Computed values

crystal  system  functional  remark  electronic energy of the reactant complex relative to the separated reactants [kJ/mol]  electronic energy of the first transition state relative to the separated reactants (Si-O forms and 2 H transfers) [kJ/mol]  electronic energy of the intermediate relative to the separated reactants (adduct) [kJ/mol]  electronic energy of the second transition state relative to the separated reactants (Si-O forms, Si-Si breaks and O-O breaks) [kJ/mol]  electronic energy of the product complex relative to the separated reactants [kJ/mol]
the aqueous oxidation of the Si-Si bond of SiH(SiH3)(OH)-SiH3 (a cluster model of silicon) by peracetic acid  3 further explicit waters, etchant at 1 mol/L, multistep oxidation  ωB97M-V/SMD//B3LYP-D4  this method missed its lab check  -40.0  13.4  5.5  22.7  -575.5